Compound, Symmetry, Case, Functional, Distance from Ta to its farthest first-shell neighbor [Å], Relative change in the (001) interplanar spacing [%]
monoclinic TaNbO5, No. 6, under biaxial strain of +0.8% in the (001) plane, r2SCAN, 2.163, -0.524